Relaxed structures from a DFT study of the gas-phase ligand exchange Pt(CH2CHCH2)2 + SiH3N(CH3)2 → Pt(CH2CHCH2)(N(CH3)2) + SiH3CH2CHCH2

They can include metastable forms and fragments. Learned potentials proposed many of the starting structures.

A free molecule (5 C, 11 H, 1 N and 1 Pt atoms, singlet), relaxed in ωB97X-D3(BJ):
18
pbc="F F F"
Pt 0.086 -0.527 0.188
C 0.641 -2.432 -0.508
H 1.665 -2.327 -0.885
H -0.044 -2.959 -1.18
C 0.391 -2.486 0.891
H -0.52 -2.965 1.266
C 1.101 -1.566 1.71
H 0.769 -1.427 2.744
H 2.167 -1.379 1.539
C 0.447 2.208 -0.956
H 1.474 1.825 -1.02
H 0.116 2.492 -1.974
H 0.456 3.13 -0.342
N -0.436 1.21 -0.383
C -1.802 1.698 -0.29
H -2.46 0.934 0.146
H -1.856 2.605 0.342
H -2.195 1.966 -1.29

An intermediate (8 C, 19 H, 1 N, 1 Pt and 1 Si atoms, singlet), relaxed in ωB97X-D3(BJ):
30
pbc="F F F"
Pt 0.338 -0.777 0.546
C -1.362 1.898 0.797
H -0.631 2.717 0.726
H -2.27 2.31 1.261
C -0.849 0.8 1.675
H -1.62 0.16 2.123
C 0.432 0.702 2.192
H 0.634 0.095 3.078
H 1.181 1.463 1.954
C 0.873 -2.589 -0.406
H 1.682 -2.613 -1.14
H -0.077 -3.017 -0.752
C 1.203 -2.673 0.984
H 2.253 -2.64 1.299
C 0.182 -2.431 1.931
H 0.46 -2.325 2.984
H -0.835 -2.798 1.749
C 0.272 -0.154 -2.356
H 1.264 -0.603 -2.54
H -0.489 -0.943 -2.415
H 0.072 0.572 -3.166
N 0.207 0.518 -1.058
C 1.22 1.57 -1.057
H 0.983 2.32 -1.837
H 1.255 2.093 -0.094
H 2.23 1.172 -1.264
Si -1.834 1.325 -0.968
H -2.182 -0.124 -1.108
H -1.329 2.098 -2.149
H -3.261 1.875 -0.987
